Computed values

PbSn3SeS3 [Amm2] / r²SCAN / ω_max(Γ) of the simulation cell 225.6 cm-1
TaMoRu2Au2 [Amm2] / MACE-MPA-0 (machine-learned potential) / ω_max(Γ) of the simulation cell 170.2 cm-1
InSbO₄ [P2₁/c] / r²SCAN / ω_max(Γ) of the simulation cell 770.2 cm-1
MgAgAl [Imma] / SevenNet-0 (machine-learned potential) / ω_max(Γ) of the simulation cell 420.9 cm-1
TiNbNi₈Ga₂ [P1̄] / r²SCAN / ω_max(Γ) of the simulation cell 331.0 cm-1 / ΔE_mix vs. C2/m TiNi₄Ga and C2/m NbNi₄Ga -0.492 meV atom⁻¹
NaMnSb [P4/nmm], -0.5% uniaxial strain along [100] / MACE-MPA-0 (machine-learned potential) / ω_max(Γ) of the simulation cell 179.5 cm-1 / strain energy Es 0.079 meV atom⁻¹ / σ (uniaxial, tension positive) -0.188 GPa
In₃GaS₂Se₄ [Cm] / GGA-PBEsol / ω_max(Γ) of the simulation cell 364.1 cm-1 / ΔE_mix vs. I41md In₂SSe₂ and I41md Ga₂SSe₂ -0.503 meV atom⁻¹ / hole effective mass (harmonic mean over directions) 0.396 m_0
LiFeBr₄ [Cmmm] / HSE / ω_max(Γ) of the simulation cell 346.5 cm-1